Experimentally, Pt (Fm-3m) has a bulk modulus of 278.3 GPa (fcc). Within PBEsol, fcc platinum is found to have a bulk modulus of 293 GPa.